RuTi (space group Pm-3m), Ru-site Ca by r²SCAN → QTAIM atomic charge q(Ca) 1.03 e, atomic magnetic moment of calcium 0 Bohr magnetons, Ω_rel 10.9 Å³, shortest Ca-Ti interatomic distance 2.76 Å, shortest Ca-Ru interatomic distance 3.08 Å
single interstitial Ca atom in a-ZrO2, q = +2, cell-to-cell mean by r²SCAN (remark: a learned potential made the glass) → Q_Bader(Ca) at the initial minimum of the migration path 1.56 e, net spin moment at the initial site of the migration path 0.0 Bohr magnetons, distance between Ca and the closest neighboring atom in the initial configuration for migration 2.20 Å, strain energy of the glass in the initial state of migration 1.66 eV
C2SiTi3 (space group P6_3/mmc), vacancy-mediated Ca diffusion, substituting for Si, as a complex with a vacant Si site by r²SCAN → QTAIM (Bader) net atomic charge of Ca at the saddle point 0.92 e, μ(Ca) at the transition state 0.06 Bohr magnetons, relaxation volume at the saddle point 13.0 Å³, minimum Ca-Ti distance at the transition state 2.81 Å, minimum Ca-Si distance at the transition state 2.97 Å, minimum Ca-C distance at the transition state 3.59 Å
N6Ta5 (space group P6_3/mcm), Ca diffusing interstitially by r²SCAN → QTAIM charge of Ca in the ground-state configuration 1.34 e, μ(Ca) in the lowest-energy state 0 Bohr magnetons, ground-state relaxation volume 10.9 Å³, minimum Ca-N distance in the ground state 2.25 Å